Calculated properties

compound, symmetry, case, theory, remark, formation energy from the elements [eV per atom]
ordered Hf₀.₅Ti₀.₅SeTe, Cm, "free-standing 2D crystal, 1 ML", rVV10, -, -0.82
ordered Cd₀.₆Zn₀.₄Te, Cm, -, HSE06, -, -0.60
Hf₆NO, R3̄, -, SevenNet-l3i5 (machine-learned potential), -, -1.15
Sr2Pb4Te3Se3, C2/m, -, LDA, doubtful: it includes the strain energy of another functional's geometry, -0.90
ordered Sr₀.₅Ca₀.₅Te₂, P4/nbm, -, HSE06, -, -1.24
In₂S₄Te, I4/m, -, PBEsol+D3(BJ), doubtful: it includes the strain energy of another functional's geometry, -0.46
In5Ga2Sb7, F222, -, LDA, doubtful: it includes the strain energy of another functional's geometry, 0.02
ordered Hf₁.₅Zr₁.₅PAs, Cm, -, MS0, doubtful: it includes the strain energy of another functional's geometry, -0.91
S₅Sn₄, I4/m, -, LDA, doubtful: it includes the strain energy of another functional's geometry, -0.50
BaCuZn₂, R3̄m, -, SOGGA, doubtful: it includes the strain energy of another functional's geometry, -0.10
CoMn₃Si₂V₂, R3m, -, PET-OMat-S (machine-learned potential), -, -0.56
Cr₅Si₂Ti, P4̄m2, -, MS1, doubtful: it includes the strain energy of another functional's geometry, -0.13